1. CSi₃ (P-4m2, No. 115): DFT-PBE density 2.688 g/cm³, mean distance to the nearest neighbour 2.067 Å, lattice constant a 3.438 Å, lattice constant c 5.031 Å, mean distance from the C site to its 4 nearest neighbours 1.996 Å
2. ScAl3O6 (Cm): DFT-PBEsol density 3.665 g/cm³, mean distance to the nearest neighbour 1.896 Å, lattice constant a 12.00 Å, lattice constant b 3.091 Å, lattice constant c 5.492 Å, β of the conventional cell 99.21 °